Simulation summary

## La-Pd-Zn compound La$_{4}$PdZn (P4/mcc, No. 124), (101) surface, film thickness 7.0 Å
HSE06 results
remark: doubtful: it includes the strain energy of another functional's geometry
E$_{surf}$: 0.71 J/m^2

## La$_{3}$Bi$_{2}$S (lanthanum bismuth sulfide) (P-3m1, No. 164), (11-20) surface, film thickness 4.5 Å
r2SCAN+SOC results
remark: doubtful: it includes the strain energy of another functional's geometry
E$_{surf}$: 0.80 J/m^2

## Ti-Mo compound Ti$_{4}$Mo$_{3}$, (10-11)-oriented slab, around 11 Å thick, {433} surface in the parent cubic setting, substitutional Nb on the outermost Ti sites
BEEF-vdW results
D(E) averaged from about 0.2 eV below to about 0.2 eV above E$_{F}$: 1.550 states/eV per atom

## SnGe$_{4}$Si (P1, No. 1), neutral antisite Ge on the Si sublattice ($\mathrm{Ge_{Si}}$) (next to 2 Ge and 2 Sn), cell size N$_{atoms}$ = 24
LDA results
D(E) averaged from about 0.4 eV below to about 0.4 eV above E$_{F}$: 0.066 states/eV per atom